## Si(111), with one H on each top Si atom, then modified (H replaced by I: 7.8 per nm²), recoil ejection of I from the surface, kick along the outward normal to the I atom, which has 1 I-Si bond to the surface and is outermost, 1.15 nm² cell at 0 K, one trajectory after a recoil of 3.238 eV
r2SCAN molecular dynamics results
sphere-integrated magnetic moment on the I after 23.68 fs: 0.00 μ_B
sphere-integrated magnetic moment on the I after 51.5 fs: 0.00 μ_B
sphere-integrated magnetic moment on the I after 87.27 fs: 0.19 μ_B
sphere-integrated magnetic moment on the I after 131 fs: 0.37 μ_B
sphere-integrated magnetic moment on the I after 178.69 fs: 0.32 μ_B